First-principles data

formula  symmetry  system  theory  result
ScGe2SbTe5  P3m1, #156  neutral germanium antisite on the antimony site (Ge_Sb), supercell size: 36 atoms  rev-vdW-DF2  average outward breathing displacement of the defect's nearest neighbours -0.055 Å; maximum host-atom displacement Δr_max 0.102 Å
MgZnHgTe3  Imm2, #44  -  HSE03  computed VBM–CBM gap 1.4 eV